Computed values

Task: estimate the r²SCAN+rVV10 result for Sr on Zn's site in ZnTe (F-43m) (remark: this charge state isn't settled).
Answer: minimum Sr–Te interatomic distance in charge state +1 3.03 angstrom and magnitude of the Sr displacement from its lattice site for defect charge +1 1.11 angstrom